DFT results

GaZr₃N₅ in Cm by DFT-r2SCAN -> formation enthalpy -1.49 eV atom⁻¹